crystal & space group & case & functional & remark & result \\
\hline
trigonal Pt$_2$Sc$_3$ & No. 164 & (10$\bar{1}$0) surface, slab thickness = 15.7 Å & r2SCAN+rVV10 & - & density of states N(E) averaged over approximately E$_F$ ± 0.2 eV 0.717 states/eV per atom \\
hexagonal BaInPd & No. 189 & (10$\bar{1}$0) surface, slab thickness = 13.4 Å & HISS & - & work function φ 1.98 eV \\
trigonal Co$_8$Ni$_4$Pd$_3$Pt & No. 156 & - & HSE12s & - & density of states N(E) averaged over approximately E$_F$ ± 0.4 eV 0.264 states/eV per atom; spin polarization around the Fermi energy 5.39 %; maximum local spin moment 2.352 μ_B \\
cubic PdRhY$_2$ & No. 225 & (110) surface, slab thickness = 9.7 Å & GGA-PBEsol & - & surface formation energy 1.22 J/m² \\
bcc Fe & Im-3m & Pd substituting for Fe, 3.12% Pd & OFR2 & - & density of states N(E) averaged over approximately E$_F$ ± 0.4 eV 1.057 states/eV per atom; spin polarization around the Fermi energy -3.44 %; cell spin magnetic moment 75.8 μ_B; maximum local spin moment 2.558 μ_B \\
monoclinic Li$_8$O$_{16}$Se$_3$Te & No. 3 & neutral Va$_{Li}$ (site 3 of 5), 28-atom host supercell & PBEsol+SOC & doubtful: the cell, or its vacuum, may be too small for this result & maximum local spin moment 0.411 μ_B \\
rhombohedral Ta$_4$W$_3$ & No. 166 & Nb$_{Ta}$ (next to 5 Ta and 3 W), 1 out of 16 & r²SCAN & - & density of states N(E) averaged over approximately E$_F$ ± 0.4 eV 0.795 states/eV per atom \\
Mg2PdAu8 & C2/m & (001) surface, 18.6 Å film & HSE06 & - & density of states N(E) averaged over approximately E$_F$ ± 0.2 eV 0.256 states/eV per atom \\
tetragonal Co$_3$Rh & No. 123 & - & r²SCAN & doubtful: it includes the strain energy of another functional's geometry & E$_{form}$ 0.02 eV atom⁻¹ \\
GaAlTeS & P3m1 & Bi substituting for Te, 1 in 9 & PBEsol+D3(BJ) & doubtful: it includes the strain energy of another functional's geometry & substitutional energy 1.28 eV \\
monoclinic Se$_8$TaZr$_3$ & No. 12 & isolated sheet, layer number N = 1 & TM & doubtful: it includes the strain energy of another functional's geometry & E$_{form}$ -1.19 eV atom⁻¹ \\
WC-type NbN & P-6m2 & Ru substituting for Nb, 1 in 18 & SOGGA & - & substitutional energy 3.76 eV \\
orthorhombic Ca$_2$O$_3$Pd & No. 71 & - & MACE-MPA-0 (machine-learned potential) & - & V/N 13.5 Å³ per atom \\
hexagonal HfN$_4$Nb$_2$Zr & No. 187 & B$_{N}$ (next to 3 Nb and 3 Zr), 1 out of 16 & GGA-PBEsol & - & density of states N(E) averaged over approximately E$_F$ ± 0.4 eV 0.368 states/eV per atom \\
cubic La$_4$MgRu & No. 216 & Pt$_{Ru}$, 1 out of 4 & r²SCAN & - & computed HOMO-LUMO energy gap ΔE$_{HL}$ 0.000 eV \\
monoclinic LiNa$_4$O$_5$Sb & No. 8 & - & HSE06 & - & energy relative to the composition-weighted average of Li$_5$SbO$_5$ and Na$_5$SbO$_5$ in their C2/m forms 34.41 meV atom⁻¹ \\